Computed values

Calculations on O<sub>6</sub>Pt<sub>3</sub>Zn [Cmmm] (element: Zn) with r²SCAN, harmonic yield a r2SCAN rms vibrational amplitude of Zn per Cartesian direction at 298 K of 0.091 Å.